Simulation summary

CrS3Sm [Pnma, No. 62]
functional: r²SCAN shifted to the HSE06 gap
refractive index at long wavelengths: 3.08
electronic permittivity: 9.50
refractive index at 589 nm: 3.76
birefringence at long wavelengths: 0.205
birefringence at 589 nm: 0.489
onset of direct absorption at 1 per μm: 1.70 eV

LiMnSb [P4/nmm, No. 129]
functional: r²SCAN shifted to the HSE06 gap
refractive index at long wavelengths: 3.02
electronic permittivity: 9.14
refractive index at 589 nm: 3.83
birefringence at long wavelengths: 0.138
birefringence at 589 nm: 0.316
onset of direct absorption at 1 per μm: 1.89 eV

BiLi4Se8Tb3 [R-3m, No. 166]
functional: r²SCAN shifted to the HSE06 gap
refractive index at long wavelengths: 2.65
electronic permittivity: 7.03
refractive index at 589 nm: 2.89
birefringence at long wavelengths: 0.117
birefringence at 589 nm: 0.163
onset of direct absorption at 1 per μm: 2.91 eV

BiNaO3Pb [P2_1/m, No. 11]
functional: r²SCAN+rVV10 shifted to the HSE06 gap
refractive index at long wavelengths: 2.28
electronic permittivity: 5.21
refractive index at 589 nm: 2.41
birefringence at long wavelengths: 0.189
birefringence at 589 nm: 0.234
Abbe number: 13

Zn2MnTaO6 [P1]
functional: r²SCAN+U shifted to the HSE06 gap
refractive index at long wavelengths: 2.15
electronic permittivity: 4.64
refractive index at 589 nm: 2.23
birefringence at long wavelengths: 0.153
birefringence at 589 nm: 0.183
Abbe number: 20

Cd2IKO6 [R3, No. 146]
functional: r²SCAN shifted to the HSE06 gap
refractive index at long wavelengths: 1.87
electronic permittivity: 3.51
refractive index at 589 nm: 1.92
birefringence at long wavelengths: 0.025
birefringence at 589 nm: 0.027
Abbe number: 27

CdS3Zn2 [Cc, No. 9]
functional: r²SCAN shifted to the HSE06 gap
refractive index at long wavelengths: 2.29
electronic permittivity: 5.26
refractive index at 589 nm: 2.40
birefringence at long wavelengths: 0.011
birefringence at 589 nm: 0.014
Abbe number: 14

C18H18Bi2Br6S4 [P-1]
functional: r²SCAN shifted to the HSE06 gap + SOC
refractive index at long wavelengths: 2.15
electronic permittivity: 4.63
refractive index at 589 nm: 2.40
birefringence at long wavelengths: 0.385
birefringence at 589 nm: 0.558
onset of direct absorption at 1 per μm: 2.39 eV